DFT (PBEsol) gives the point defect Si_Ge⁰ in GeN₄Si₂ (P2₁/m, No. 11) (relative to the pure elements, supercell of 28 atoms) an E_f of -2.37 eV.